Computed values

compound  symmetry  case  method  remark  ionization potential (IP) [eV]  observed
NaCl-type BaO (110)  -  slab thickness = 6.0 Å  PBE+D4  -  2.49  BaO (Fm-3m): ionisation energy 5 eV (photoemission threshold)
Ca₂Ge₂Se₃Te₃ (010)  Cm, monoclinic  slab thickness = 7.2 Å  DFT-PBEsol  -  4.89  -
GeSb2Se4  -  sheet  DFT-PBE  doubtful  4.79  -
GaAl₂Sb₃ (112̄0)  P3m1, trigonal  slab thickness = 8.8 Å  DFT-PBE  -  4.75  -